Calculated properties

Cs2NiO2 in I4/mmm, #139 was studied in HSE06, where its calculated energy band gap equals 4.18 eV.
Li5ThO5 in C2/m, #12 was studied in HSE06, where its calculated energy band gap equals 0.43 eV.
Within HSE06, Cs2SnSbH in P21/m, #11 is found to have a calculated energy band gap of 1.01 eV.
Within r2SCAN, NaSrB5O9 in P21/c, #14 is found to have a calculated energy band gap of 5.89 eV.
LaAgCdAs2 in P3m1, #156 was studied in HSE06, where its calculated energy band gap equals 1.04 eV.
Within HSE06, Sm2DyYN4 in P2/m (remark: 4f levels left out) is found to have a calculated energy band gap of 0.78 eV.
C13H12CrO5 in P-1, #2 was studied in r²SCAN+rVV10, where its calculated energy band gap equals 3.34 eV.
LiCuF4 in C2/m, #12 was studied in HSE06, where its calculated energy band gap equals 3.26 eV.
Within r²SCAN+rVV10, Ba3Mg2As4 in C2/m is found to have a calculated energy band gap of 0.00 eV.
Within HSE06, C12H12F3NO3S in P1, #1 is found to have a calculated energy band gap of 5.02 eV.
TaRu2Rh in P4/mmm, #123 was studied in r2SCAN, where its calculated energy band gap equals 0.00 eV.
Within HSE06, Ca5Bi3H in P63/mcm, #193 is found to have a calculated energy band gap of 0.30 eV.
Within HSE06, HgAs2 in C2/m, #12 is found to have a calculated energy band gap of 0.00 eV.
Within HSE06, Ba2ZnV2O8 in P21/c, #14 is found to have a calculated energy band gap of 5.15 eV.
Within HSE06, Fr6SnCl8 in R-3 is found to have a calculated energy band gap of 4.53 eV.
Within r²SCAN+rVV10, K3Bi3NpS8 in R-3m, #166 is found to have a calculated energy band gap of 1.51 eV.
Cs2KScAs2 in Ibam, #72 was studied in HSE06, where its calculated energy band gap equals 1.87 eV.
TlSnHF6 in P1, #1 was studied in HSE06, where its calculated energy band gap equals 5.50 eV.
Within HSE06, Ba2AgSe3 in Cmcm, #63 is found to have a calculated energy band gap of 0.00 eV.
BaIn2ThCl8 in Pmmm, #47 was studied in HSE06, where its calculated energy band gap equals 3.57 eV.
Within HSE06, Tl2NpGeS4 in P2/m, #10 is found to have a calculated energy band gap of 1.21 eV.
RbK2InBr4 in P2/m, #10 was studied in HSE06, where its calculated energy band gap equals 3.94 eV.
LaGaSe2 in Cm was studied in HSE06, where its calculated energy band gap equals 0.95 eV.
Na3Y3NpTe8 in R-3m, #166 was studied in HSE06, where its calculated energy band gap equals 1.30 eV.